Calculations on monoclinic RbS6Sb (P21/c, no. 14) with r2SCAN+rVV10 yield a mean net atomic charge of Rb from Bader analysis of 0.86 e, a mean net atomic charge of Sb from Bader analysis of 1.23 e and a mean net atomic charge of S from Bader analysis of -0.35 e.